Simulation summary

Q: What does r2SCAN+rVV10 give for the reaction MoCl4* → MoCl3* + Cl* (further dissociation; following MoCl5 → MoCl4* + Cl*; the grafted Mo is bonded to one Ru of the surface) on clean ruthenium (0001) surface (surface cell area 1.01 nm²)?
A: The Bader net atomic charge on the reacting Ru atom, transition state is -0.04 e, the Bader net atomic charge on the reacting Mo atom, transition state is 1.15 e and the Bader net atomic charge on the reacting Cl atom, transition state is -0.53 e.